GGA-PBEsol predicts that Li2ScYSe4 in P2/m (remark: doubtful) has a low-frequency dielectric constant of 20.9.